Calculated properties

r2SCAN meta-GGA run on hexagonal Co₆Er₂Fe₆P₇ in P-6 finished: mean atomic volume = 12 Å³/atom